DFT results

We ran r2SCAN+rVV10 on MnSb<sub>2</sub>S<sub>4</sub> [C2/m] and found that its b-axis electron effective mass is 0.23 m₀, its electron effective mass at 20° from the c axis is 0.48 m₀ and its conduction-band effective mass along the [101] axis is 0.90 m₀. We ran r²SCAN on Zn2GeSe4 [I-42m] and found that its electron eff. mass (ab plane) is 0.28 m₀ and its electron effective mass along the c axis is 0.45 m₀. We ran r²SCAN on barite-type CaSO<sub>4</sub> and found that its b-axis electron effective mass is 0.64 m₀, its electron effective mass along a is 0.81 m₀ and its electron effective mass along the c axis is 1.1 m₀. We ran r2SCAN+rVV10 on C12H32CaO19 [C2] and found that its electron mass 2° off the a-axis is 5.0 m₀ and its b-axis electron effective mass is 6.8 m₀. When CsAlP<sub>2</sub>SeS<sub>6</sub> [C2] is calculated with r2SCAN+rVV10, the m<sub>e</sub>* (10° from a*) is 0.88 m₀, the b-axis electron effective mass is 1.9 m₀ and the electron effective mass at 10° from the c axis is 3.2 m₀. We ran r²SCAN on Li2CdSnS4 [Pmn21] and found that its electron effective mass along a is 0.25 m₀, its electron effective mass along the c axis is 0.34 m₀ and its b-axis electron effective mass is 0.36 m₀. When TeSe [Fddd] is calculated with r2SCAN+rVV10, the b-axis electron effective mass is 0.39 m₀, the electron effective mass along the c axis is 0.48 m₀ and the electron effective mass along a is 3.0 m₀. We ran r2SCAN+rVV10 on tetragonal Cl$_4$Fr$_2$I$_2$Pd [I4/mmm] and found that its electron eff. mass (ab plane) is 2.9 m₀ and its electron effective mass along the c axis is 0.080 m₀. When TiSn<sub>3</sub>O<sub>8</sub> [Immm] is calculated with r²SCAN, the electron effective mass along a is 0.81 m₀, the b-axis electron effective mass is 2.0 m₀ and the electron effective mass along the c axis is 2.3 m₀. When Na2Np2VS6 [C2/m] is calculated with r²SCAN, the b-axis electron effective mass is 6.4 m₀ and the electron effective mass along a is 7.6 m₀. When MgSO<sub>3</sub> [P2<sub>1</sub>/c] is calculated with r²SCAN, the m<sub>e</sub>* (25° from a*) is 1.1 m₀, the b-axis electron effective mass is 1.9 m₀ and the electron m* at 8° relative to [10−1] is 3.5 m₀. When Cs2Cu2CdBr6 [C2/m] is calculated with r2SCAN+rVV10, the b-axis electron effective mass is 0.21 m₀, the electron mass 17° off the a-axis is 0.27 m₀ and the electron effective mass along a direction 17° from the reciprocal axis c* is 0.29 m₀.